DFT results

crystal; space group; theory; effective mass of electrons [m_0]
Rb3TaSeTe3; R3m, no. 160; r2SCAN; 1.00